Relaxed structures from a DFT study of SiH2I adsorbed on Si-terminated IrSi(011) (axes b < a < c) precovered with 8.9 Cl per nm²

They can include metastable forms and reference structures, such as a clean host or a free molecule. Learned potentials proposed many of the starting structures, and made any amorphous part.

A slab (Cl14H2IIr48Si49), relaxed in rev-vdW-DF2 with the first 48 atoms held:
114
Lattice="13.176 0 0 -5.5698 11.9409 0 0 0 22.5" pbc="T T F"
Si 6.923 2.416 6
Si -0.296 2.818 6
Si 2.237 5.401 6
Si 8.194 5.803 6
Si -2.449 8.386 6
Si 3.507 8.788 6
Si 6.04 11.371 6
Si -1.179 11.774 6
Ir 0.398 0.6 6.788
Ir 4.62 2.107 6.788
Ir 8.888 3.585 6.788
Ir -0.066 5.092 6.788
Ir 4.201 6.571 6.788
Ir 8.423 8.078 6.788
Ir -0.485 9.556 6.788
Ir 3.737 11.063 6.788
Ir 6.696 0.194 7.05
Ir 10.963 1.672 7.05
Ir 2.009 3.179 7.05
Ir 6.277 4.657 7.05
Ir -2.677 6.164 7.05
Ir 1.59 7.643 7.05
Ir 5.812 9.15 7.05
Ir -3.096 10.628 7.05
Si 2.703 0.961 7.837
Si 8.66 1.364 7.837
Si 11.193 3.947 7.837
Si 3.973 4.349 7.837
Si 6.506 6.932 7.837
Si -0.713 7.334 7.837
Si 1.82 9.917 7.837
Si 7.777 10.319 7.837
Si 12.434 0.724 8.916
Si 5.215 1.126 8.916
Si 7.747 3.709 8.916
Si 0.528 4.111 8.916
Si 3.061 6.694 8.916
Si 9.018 7.096 8.916
Si -1.625 9.68 8.916
Si 4.331 10.082 8.916
Ir 10.131 0.415 9.704
Ir 1.222 1.894 9.704
Ir 5.444 3.401 9.704
Ir 9.712 4.879 9.704
Ir 0.758 6.386 9.704
Ir 5.025 7.864 9.704
Ir -3.929 9.371 9.704
Ir 0.339 10.849 9.704
Ir 2.849 4.484 9.944
Ir 3.315 0 9.962
Ir 7.541 1.533 10.001
Ir -1.356 2.999 9.992
Ir 7.103 5.968 9.964
Ir -1.847 7.484 9.97
Ir 2.439 8.969 9.987
Ir 6.647 10.456 9.982
Si 0.148 8.631 10.731
Si 2.619 11.263 10.746
Si 3.503 2.292 10.775
Si 9.553 2.661 10.754
Si -1.169 5.294 10.756
Si 4.807 5.649 10.84
Si 7.305 8.246 10.797
Si -4.531 11.607 10.77
Si 0.173 2.092 11.84
Si 6.068 2.531 11.831
Si 8.639 5.106 11.825
Si 1.451 5.508 11.834
Si 3.97 8.031 11.821
Si -3.275 8.491 11.826
Si -0.741 11.064 11.816
Si 5.205 11.433 11.836
Ir 6.761 0.311 12.607
Ir 11.033 1.762 12.591
Ir 2.113 3.313 12.623
Ir 6.36 4.788 12.638
Ir -2.582 6.276 12.612
Ir -3.013 10.751 12.606
Ir 1.671 7.757 12.685
Ir 5.883 9.229 12.685
Ir 4.161 1.383 12.841
Ir 8.4 2.843 12.781
Ir -0.515 4.323 12.78
Ir -0.946 8.821 12.802
Ir 3.255 10.311 12.8
Ir 7.54 11.804 12.838
Ir 8.003 7.373 12.869
Ir 3.756 5.873 13.085
Si 8.982 0.661 13.643
Si 10.43 3.937 13.645
Si -0.31 6.617 13.646
Si 1.935 0.962 13.69
Si 8.127 9.632 13.714
Si 0.998 9.957 13.657
Si 4.326 3.611 13.761
Si 5.843 6.888 13.789
H 3.138 5.523 14.616
Cl 5.551 0.646 14.726
Cl 11.847 0.791 14.728
Cl 0.881 3.68 14.731
Cl 7.237 3.786 14.721
Cl 9.423 6.642 14.745
Si 2.763 7.326 14.682
Cl -2.185 9.767 14.717
I 4.47 9.45 15.064
Cl 8.829 0.742 15.723
Cl 10.518 3.83 15.713
Cl -0.359 6.605 15.731
Cl 1.984 0.86 15.757
Cl 4.269 3.501 15.842
Cl 8.017 9.66 15.795
Cl 1.034 9.849 15.761
Cl 6.045 6.675 15.88
H 2.458 7.192 16.128

A slab (Cl14H2IIr48Si49), relaxed in rev-vdW-DF2 with the first 48 atoms held:
114
Lattice="13.176 0 0 -5.5698 11.9409 0 0 0 22.5" pbc="T T F"
Si 6.923 2.416 6
Si -0.296 2.818 6
Si 2.237 5.401 6
Si 8.194 5.803 6
Si -2.449 8.386 6
Si 3.507 8.788 6
Si 6.04 11.371 6
Si -1.179 11.774 6
Ir 0.398 0.6 6.788
Ir 4.62 2.107 6.788
Ir 8.888 3.585 6.788
Ir -0.066 5.092 6.788
Ir 4.201 6.571 6.788
Ir 8.423 8.078 6.788
Ir -0.485 9.556 6.788
Ir 3.737 11.063 6.788
Ir 6.696 0.194 7.05
Ir 10.963 1.672 7.05
Ir 2.009 3.179 7.05
Ir 6.277 4.657 7.05
Ir -2.677 6.164 7.05
Ir 1.59 7.643 7.05
Ir 5.812 9.15 7.05
Ir -3.096 10.628 7.05
Si 2.703 0.961 7.837
Si 8.66 1.364 7.837
Si 11.193 3.947 7.837
Si 3.973 4.349 7.837
Si 6.506 6.932 7.837
Si -0.713 7.334 7.837
Si 1.82 9.917 7.837
Si 7.777 10.319 7.837
Si 12.434 0.724 8.916
Si 5.215 1.126 8.916
Si 7.747 3.709 8.916
Si 0.528 4.111 8.916
Si 3.061 6.694 8.916
Si 9.018 7.096 8.916
Si -1.625 9.68 8.916
Si 4.331 10.082 8.916
Ir 10.131 0.415 9.704
Ir 1.222 1.894 9.704
Ir 5.444 3.401 9.704
Ir 9.712 4.879 9.704
Ir 0.758 6.386 9.704
Ir 5.025 7.864 9.704
Ir -3.929 9.371 9.704
Ir 0.339 10.849 9.704
Ir 3.331 0.009 9.929
Ir 7.516 1.493 9.934
Ir -1.388 2.976 10.023
Ir 2.851 4.5 10.004
Ir 7.119 5.975 9.961
Ir -1.843 7.487 9.978
Ir 2.436 8.958 9.964
Ir 6.681 10.513 10.074
Si -4.471 11.63 10.723
Si 3.522 2.285 10.802
Si 9.489 2.652 10.786
Si -1.196 5.29 10.776
Si 4.86 5.641 10.774
Si 7.287 8.264 10.805
Si 0.161 8.631 10.762
Si 2.617 11.253 10.773
Si 0.127 2.127 11.814
Si 6.143 2.563 11.822
Si 8.646 5.142 11.822
Si 1.387 5.476 11.847
Si 3.968 8.092 11.843
Si -3.301 8.496 11.823
Si -0.704 11.095 11.825
Si 5.184 11.53 11.873
Ir -2.999 10.785 12.523
Ir 6.787 0.362 12.62
Ir 6.375 4.831 12.617
Ir -2.598 6.326 12.646
Ir 1.664 7.762 12.59
Ir 2.063 3.25 12.694
Ir 5.851 9.289 12.711
Ir 3.702 5.816 12.812
Ir -0.945 8.851 12.819
Ir 3.257 10.357 12.836
Ir 7.493 11.776 12.821
Ir 4.228 1.457 12.872
Ir 11.035 1.837 12.886
Ir 8.454 2.926 12.871
Ir -0.551 4.39 12.862
Ir 7.969 7.417 12.881
Si 2.03 0.909 13.64
Si 8.969 0.677 13.706
Si 4.323 3.685 13.726
Si 10.36 4.098 13.73
Si -0.373 6.674 13.687
Si 5.705 6.97 13.678
Si 1.048 9.919 13.694
Si 8.053 9.632 13.772
H 10.815 1.844 14.5
Si 12.508 1.103 14.668
Cl 2.483 6.768 14.72
Cl -2.241 9.759 14.674
Cl 5.591 0.669 14.766
Cl 7.154 3.854 14.758
Cl 9.345 6.681 14.774
Cl 4.658 9.718 14.791
I 0.637 3.43 15.089
Cl 5.748 6.864 15.747
Cl 2.176 0.657 15.755
Cl 8.937 0.682 15.793
Cl 4.175 3.712 15.806
Cl 10.397 3.966 15.84
Cl -0.516 6.732 15.769
Cl 7.97 9.662 15.85
Cl 1.119 9.807 15.762
H 12.138 0.762 16.069

A slab (Cl14Ir48Si48), relaxed in rev-vdW-DF2 with the first 48 atoms held:
110
Lattice="13.176 0 0 -5.5698 11.9409 0 0 0 22.5" pbc="T T F"
Si 6.923 2.416 6
Si -0.296 2.818 6
Si 2.237 5.401 6
Si 8.194 5.803 6
Si -2.449 8.386 6
Si 3.507 8.788 6
Si 6.04 11.371 6
Si -1.179 11.774 6
Ir 0.398 0.6 6.788
Ir 4.62 2.107 6.788
Ir 8.888 3.585 6.788
Ir -0.066 5.092 6.788
Ir 4.201 6.571 6.788
Ir 8.423 8.078 6.788
Ir -0.485 9.556 6.788
Ir 3.737 11.063 6.788
Ir 6.696 0.194 7.05
Ir 10.963 1.672 7.05
Ir 2.009 3.179 7.05
Ir 6.277 4.657 7.05
Ir -2.677 6.164 7.05
Ir 1.59 7.643 7.05
Ir 5.812 9.15 7.05
Ir -3.096 10.628 7.05
Si 2.703 0.961 7.837
Si 8.66 1.364 7.837
Si 11.193 3.947 7.837
Si 3.973 4.349 7.837
Si 6.506 6.932 7.837
Si -0.713 7.334 7.837
Si 1.82 9.917 7.837
Si 7.777 10.319 7.837
Si 12.434 0.724 8.916
Si 5.215 1.126 8.916
Si 7.747 3.709 8.916
Si 0.528 4.111 8.916
Si 3.061 6.694 8.916
Si 9.018 7.096 8.916
Si -1.625 9.68 8.916
Si 4.331 10.082 8.916
Ir 10.131 0.415 9.704
Ir 1.222 1.894 9.704
Ir 5.444 3.401 9.704
Ir 9.712 4.879 9.704
Ir 0.758 6.386 9.704
Ir 5.025 7.864 9.704
Ir -3.929 9.371 9.704
Ir 0.339 10.849 9.704
Ir 2.841 4.482 9.949
Ir 2.435 8.951 9.881
Ir 6.639 10.465 9.881
Ir 3.309 0.001 9.965
Ir 7.538 1.522 9.982
Ir -1.366 2.995 9.996
Ir 7.129 5.969 9.991
Ir -1.847 7.497 9.991
Si 4.847 5.633 10.745
Si 7.303 8.264 10.738
Si 0.157 8.635 10.712
Si 2.622 11.234 10.745
Si 3.522 2.282 10.766
Si 9.532 2.651 10.787
Si -1.186 5.297 10.759
Si -4.565 11.6 10.772
Si 0.138 2.067 11.829
Si 6.103 2.541 11.841
Si 8.644 5.082 11.847
Si -3.321 8.463 11.841
Si -0.75 11.053 11.825
Si 1.411 5.484 11.859
Si 3.928 8.08 11.897
Si 5.2 11.451 11.861
Ir 1.604 7.789 12.446
Ir 5.936 9.249 12.478
Ir 6.767 0.298 12.591
Ir 11.028 1.768 12.622
Ir 2.093 3.268 12.565
Ir -2.592 6.261 12.64
Ir -3.035 10.733 12.574
Ir 6.345 4.799 12.665
Ir 3.684 5.83 12.718
Ir 3.28 10.29 12.746
Ir 4.173 1.382 12.841
Ir -0.528 4.302 12.773
Ir 7.946 7.345 12.85
Ir -0.986 8.812 12.79
Ir 8.423 2.854 12.852
Ir 7.546 11.816 12.865
Si -0.256 6.623 13.622
Si 5.601 7.057 13.621
Si 1.063 9.838 13.634
Si 8.999 0.597 13.667
Si 1.95 0.94 13.699
Si 4.306 3.666 13.651
Si 10.429 3.946 13.696
Si 8 9.611 13.722
Cl 5.564 0.617 14.716
Cl 11.859 0.802 14.745
Cl 0.857 3.597 14.68
Cl 9.332 6.631 14.732
Cl -2.214 9.736 14.689
Cl 7.185 3.833 14.757
Cl 8.877 0.591 15.733
Cl 4.112 3.815 15.705
Cl -0.143 6.595 15.682
Cl 5.292 7.257 15.652
Cl 1.271 9.727 15.684
Cl 2.048 0.837 15.764
Cl 10.538 3.858 15.761
Cl 7.911 9.629 15.785
